First-principles data

Calculations on ordered ZnSe₀.₈Te₀.₂ (space group #156) with Stillinger-Weber (force field) yield a single-crystal elastic constant C44 of 24.47 GPa, a Poisson's ratio (Hill) of 0.315, a speed of sound (longitudinal, polycrystalline) of 4.675 km/s, a S-wave velocity of the polycrystalline material of 2.430 km/s and an elastic Debye temperature θD of 280.6 K.
With r2SCAN, we obtain for FeSbP (space group Pmn21) a near-Fermi-level density of states (DOS, window half-width ≈ 0.2 eV) of 0.194 states/eV per atom, a G_Hill of 109.4 GPa, a VRH Young's modulus of 260.8 GPa, a Poisson's ratio (Hill) of 0.192, a speed of sound (longitudinal, polycrystalline) of 6.330 km/s and a S-wave velocity of the polycrystalline material of 3.908 km/s.